Calculated properties

PBEsol on HSE06 geometries gives the P_{N}–B_{Ga} complex in hexagonal gallium(III) nitride (charge +1, spin 1/2, about Cs symmetry, nucleus: N with 1 B at 1.57 Å and 3 Ga at 2.02 to 2.05 Å, 2.83 Å from the atom with the most spin, mean of 2 alike) (remark: this charge is never the stable one) a ¹⁴N Fermi contact hyperfine constant of 7.20 MHz, a ¹⁴N dipolar HFCC A_dip (A∥ = A_iso + 2A_dip) of 3.99 MHz, a CQ(¹⁴N) of -0.77 MHz and an integrated spin magnetization in the atom's Voronoi volume of 0.078 electrons.
DD-PBE0 on HSE06 geometries gives a Pt_{Al} center in w-aluminium nitride (charge +1, spin 1, about C3v symmetry, nucleus: N with 4 Al at 1.87 to 1.90 Å, 4.79 Å from the atom with the most spin, mean of 6 alike) a ¹⁴N Fermi contact hyperfine constant of 1.18 MHz, a ¹⁴N dipolar HFCC A_dip (A∥ = A_iso + 2A_dip) of 0.50 MHz, a CQ(¹⁴N) of -0.13 MHz and an integrated spin magnetization in the atom's Voronoi volume of 0.016 electrons.
DD-PBE0 on HSE06 geometries predicts that Mg on B's site next to Mg on B's site in BN (space group F-43m) (charge -1, spin 1/2, about C2v symmetry, nucleus: N with 4 B at 1.54 to 1.58 Å, 2.37 Å from the atom with the most spin, mean of 4 alike) has a ¹⁴N Fermi contact hyperfine constant of 3.91 MHz, a ¹⁴N dipolar HFCC A_dip (A∥ = A_iso + 2A_dip) of 2.45 MHz, a CQ(¹⁴N) of 0.42 MHz and an integrated spin magnetization in the atom's Voronoi volume of 0.036 electrons.
r2SCAN on HSE06 geometries gives the Si_{N}–Al_{Si} complex in beta-trisilicon tetranitride (charge +1, spin 1/2, on the N site with 3 Si at a mean 1.73 Å, about C1 symmetry, nucleus: N with 2 Si at 1.70 to 1.71 Å and 1 Al at 1.78 Å, 2.94 Å from the atom with the most spin) (remark: this charge is never the stable one; in a test radical the isotropic part was over 25% off the all-electron value) a ¹⁴N Fermi contact hyperfine constant of 25.7 MHz and a ¹⁴N dipolar HFCC A_dip (A∥ = A_iso + 2A_dip) of 4.33 MHz.